DFT results

crystal	symmetry	functional	atomic volume [Å³/atom]
Bi3RuO7	C222_1	r2SCAN meta-GGA	14
Ho2Ni2Al	Immm	r2SCAN meta-GGA	18
Cu2GeTe2S	Cc	r2SCAN+rVV10	23
CaCuZnGe2	I-4m2	r2SCAN meta-GGA	18
Ba7MgSn12O32	Cm	r2SCANh	16
Ta4Al3	P6/mmm	r2SCAN meta-GGA	17
CrZrSbO6	P42nm	r2SCAN+U	12
PtGe64	R-3m	r2SCAN meta-GGA	23